1. amorphous InGaZnO4 of low density (5.53 g/cm³), O atom (neighbours Zn at 1.88 Å (which has 3 O), Zn at 1.93 Å (4 O), In at 2.01 Å (4 O); 3.39 Å from the defect) at an O vacancy (charge +2; the missing O was bonded to 2 In and 1 Zn; nearest metals Zn at 2.8 Å, In at 2.9 Å, Zn at 3.2 Å, In at 3.3 Å and Ga at 3.6 Å): HSE06 on r2SCAN geometries (remark: such values missed their lab check; a learned potential made the glass; the sign means little, as η is near 1) electric quadrupole coupling constant C_Q of the O-17 nucleus 3.91 MHz, quadrupole asymmetry parameter η 1